{"formula": "hexagonal F3InZn(11-22) slab", "sg": "P63/mmc, no. 194", "xc": "r2SCAN", "surface energy [J/m²]": 0.33}
{"formula": "BaHg5", "sg": "P6/mmm", "case": "(21-30) surface", "xc": "r2SCAN", "surface energy [J/m²]": 0.40}
{"formula": "monoclinic GeNa2Sn4Zn(010) slab", "sg": "Cc, no. 9", "xc": "r2SCAN", "surface energy [J/m²]": 0.66}
{"formula": "cubic BaO3Sn(110) slab", "xc": "r2SCAN", "surface energy [J/m²]": 1.44}
{"formula": "CsAlTiO4", "sg": "F-43m", "case": "(331) surface", "xc": "r2SCAN", "surface energy [J/m²]": 0.98}
{"formula": "TaNb2HO3", "sg": "P4/mmm", "case": "(102) surface", "xc": "r2SCAN", "surface energy [J/m²]": 1.78}
{"formula": "Mn2Ru6N", "sg": "P-3m1", "case": "(0001) surface", "xc": "r2SCAN", "surface energy [J/m²]": 2.29}
{"formula": "AgCu2Sc3TeSe5", "sg": "P31m", "case": "(0001) surface", "xc": "r2SCAN", "remark": "may be polar", "surface energy [J/m²]": 0.35}
{"formula": "Mg5SiAs2", "sg": "R-3m", "case": "(0001) surface", "xc": "r2SCAN", "surface energy [J/m²]": 0.53}
{"formula": "trigonal AlLaO6Te(11-22) slab", "sg": "P312, no. 149", "xc": "r2SCAN", "surface energy [J/m²]": 1.27}
{"formula": "tetragonal AgAlGaP5(110) slab", "sg": "I-4, no. 82", "xc": "r2SCAN", "remark": "may be polar", "surface energy [J/m²]": 0.80}
{"formula": "trigonal C12MgSi12(0001) slab", "sg": "P3m1, no. 156", "xc": "r2SCAN", "remark": "may be polar", "surface energy [J/m²]": 1.86}